free-standing (001) slab of polar orthorhombic (Pca21) ZrO$_{2}$ with 6 cation layers, polar axis c, at -3% biaxial strain, with 1 × (OH⁻ added on the positive face and H⁺ added on the negative face) per 25 Å² cell by r2SCAN+rVV10 (remark: not checked against measurements) => change from the bulk in the spacing between cation layers 1 and 2 (counted from the polarization's positive face) -2.9 %, change from the bulk in the spacing between cation layers 2 and 3 (counted from the polarization's positive face) -0.1 %, change from the bulk in the spacing between cation layers 3 and 4 (counted from the polarization's positive face) -0.2 %, change from the bulk in the spacing between cation layers 4 and 5 (counted from the polarization's positive face) 0.3 %, change from the bulk in the spacing between cation layers 5 and 6 (counted from the polarization's positive face) -0.6 %
unsupported 2-cation-layer HfO$_{2}$ (111) slab cleaved from the centrosymmetric orthorhombic Pbcn phase, indexed on a 4.9 × 5.7 × 5.2 Å cell, bare by r2SCAN+rVV10 (remark: this method missed its lab check) => change from the bulk in the spacing between cation layers 1 and 2 (counted from the surface, mean of both faces) -0.5 %
unsupported (001) nanosheet comprising 5 cationic layers of m-Hf$_{0.5}$Zr$_{0.5}$O$_{2}$ (P21/c), Hf and Zr in alternate planes, bare by r2SCAN+rVV10 (remark: this method missed its lab check) => change from the bulk in the spacing between cation layers 1 and 2 (counted from the face with the higher vacuum level) 1.8 %, change from the bulk in the spacing between cation layers 2 and 3 (counted from the face with the higher vacuum level) 1.6 %, change from the bulk in the spacing between cation layers 3 and 4 (counted from the face with the higher vacuum level) 1.5 %, change from the bulk in the spacing between cation layers 4 and 5 (counted from the face with the higher vacuum level) 1.7 %